Task: estimate the HSE06 on r²SCAN+rVV10 geometries result for single-layer AlGaSeTe2 with the α-In2Se3 structure, layer sequence Te–Al–Se–Ga–Te from the bottom (the polar form is the one with its fourfold metal below, in the reversed form with its fourfold metal above, on the polar form's lattice) (remark: not checked against measurements; the polar form is unstable).
Answer: VB edge position at Γ relative to E_vac on the upper side -4.661 eV and E_C(M) − E_vac,top -3.257 eV